Crystal & Space group & Case & Theory & Result \\
\hline
Hf$_{5}$In$_{2}$ & - & thin (100)-oriented layer, slab thickness ca. 13 Å, Miller indices {211} in the underlying cubic lattice, Zr substitution at the outermost Hf positions & HSEsol+SOC & work function 3.65 eV \\
Co$_{3}$Ge$_{2}$ & R$\bar{3}$m & (10$\bar{1}$1) face, slab thickness = 16.6 Å & r²SCAN & density of states within about 0.2 eV of the Fermi level 0.662 states/eV per atom; spin polarisation near the Fermi level -26.54 %; largest spin moment on one atom 1.894 μB \\
Sc$_{2}$AuAl$_{3}$ & R$\bar{3}$m & - & r²SCAN+SOC & density of states within about 0.4 eV of the Fermi level 0.659 states/eV per atom \\
Y$_{2}$MnSe$_{2}$S$_{2}$ & Imma & - & PBEsol & mean distance from Se to its 4 nearest neighbours 2.745 Å \\